Sr2MnHfSe5 (space group Cmc21); r²SCAN+rVV10; a-axis electron effective mass 0.20 m₀; m_e*[001] 1.1 m₀; conduction-band effective mass along b 5.1 m₀
Y3AsSe6 (space group Cmc21, #36); r²SCAN+rVV10; a-axis electron effective mass 0.46 m₀; conduction-band effective mass along b 0.52 m₀; m_e*[001] 1.8 m₀
Ag2Te4O11 (space group P-1, #2); r2SCAN; electron effective mass at 9° from the b axis 0.75 m₀; electron effective mass m* along a direction tilted 9° from the reciprocal axis a* 1.2 m₀; effective electron mass at 3° to the ab-plane normal 1.9 m₀
Er2Te4O11 (space group C2/c, #15); r2SCAN; conduction-band effective mass at 6° from the c axis 1.8 m₀; conduction-band effective mass along b 2.2 m₀; electron effective mass m* along a direction tilted 6° from the reciprocal axis a* 4.1 m₀
TlSn2SbO8 (space group Cmmm, #65); r2SCAN; m_e*[001] 0.17 m₀; conduction-band effective mass along b 0.19 m₀; a-axis electron effective mass 0.20 m₀
Ba2AlAsSe5 (space group Pnma, #62); r²SCAN+rVV10; conduction-band effective mass along b 0.58 m₀; m_e*[001] 1.3 m₀; a-axis electron effective mass 1.8 m₀
C10H7ClN4O7 (space group P-1, #2); r²SCAN+rVV10; a-axis electron effective mass 8.7 m₀
AgFeV2O7 (space group P-1, #2); r²SCAN+U; electron effective mass at 11° from the a axis 2.9 m₀; effective electron mass at 10° to the ab-plane normal 4.0 m₀; electron effective mass at 15° from the b axis 17 m₀
C6H18Cl4MnN2 (space group P21/c); r²SCAN+rVV10; m_e*[001] 13 m₀; conduction-band effective mass along b 13 m₀
Sr2CuF8 (space group P-1, #2); r2SCAN; m_e* (2° from [1−10]) 4.2 m₀
FeRuTe4 (space group P2/m, #10); r2SCAN; m_e* (6° from [10−1]) 0.79 m₀; conduction-band effective mass along b 1.8 m₀; m_e* (4° from [101]) 2.6 m₀
C12H8Cl2CoN4 (space group Fdd2, #43); r²SCAN+rVV10; m_e*[001] 32 m₀
hydrogen hexacyanocobaltate(III) (space group P-31m, #162); r2SCAN; effective mass of electrons in the (001) plane 5.0 m₀; m_e*[001] 2.7 m₀
Ca3Y2UAs6 (space group C2/m); r²SCAN+rVV10; conduction-band effective mass along b 13 m₀; electron effective mass at 3° from the a axis 16 m₀; effective electron mass at 3° to the ab-plane normal 21 m₀
yttrium tantalate (space group Cmc21, #36); r2SCAN; a-axis electron effective mass 0.65 m₀; m_e*[001] 5.7 m₀; conduction-band effective mass along b 9.4 m₀
C10H7Br5O (space group P-1, #2); r²SCAN+rVV10; conduction-band effective mass at 11° from the c axis 2.6 m₀; electron effective mass at 14° from the normal to the ac plane 6.7 m₀; electron effective mass m* along a direction tilted 8° from the reciprocal axis a* 26 m₀
CsLiHgBr4 (space group P21/m, #11); r²SCAN+rVV10; conduction-band effective mass along b 0.43 m₀; m_e* (2° from [101]) 0.65 m₀; electron effective mass at 22° from the a axis 0.88 m₀
K3LaO3 (space group Imma, #74); r2SCAN; m_e*[001] 0.53 m₀; a-axis electron effective mass 0.69 m₀; conduction-band effective mass along b 0.69 m₀
Li3PmBi2S6 (space group C2/m); r2SCAN; electron effective mass at 3° from the a axis 0.40 m₀; conduction-band effective mass along b 0.43 m₀; effective electron mass at 3° to the ab-plane normal 4.3 m₀
Ba2AgO2F (space group R-3m); r2SCAN; effective mass of electrons in the (001) plane 1.3 m₀; m_e*[001] 0.97 m₀
Rb2PbGeCl6 (space group P1, #1); r²SCAN+rVV10; m_e* along [1−1−1] 0.11 m₀; m_e* (11° from [1−11]) 1.4 m₀; m_e* (13° from [11−1]) 1.4 m₀
C14H12Cl2O2 (space group P-1, #2); r²SCAN+rVV10; a-axis electron effective mass 2.7 m₀; effective electron mass at 3° to the ab-plane normal 36 m₀
CaYInCl6 (space group P-31c, #163); r²SCAN+rVV10; effective mass of electrons in the (001) plane 2.0 m₀; m_e*[001] 1.2 m₀
Tl2CdGeO4 (space group Pmn21, #31); r²SCAN+rVV10; a-axis electron effective mass 0.32 m₀; m_e*[001] 0.63 m₀; conduction-band effective mass along b 0.72 m₀